First-principles data

With MS-PBEl, we obtain for Rb3Na2AuSb2 in R-3m (remark: doubtful: it includes the strain energy of another functional's geometry) an enthalpy of formation of -0.5 eV per atom. Calculations on IrRuPtNiSi4 in Ima2 with PET-OMat-S (machine-learned potential) yield an enthalpy of formation of -0.5 eV per atom. With r2SCAN, we obtain for V7Co6 in R-3m an enthalpy of formation of -0.1 eV per atom. With LDA, we obtain for Sr2Zn3InGe4 in P-4m2 (remark: doubtful: it includes the strain energy of another functional's geometry) an enthalpy of formation of -0.4 eV per atom.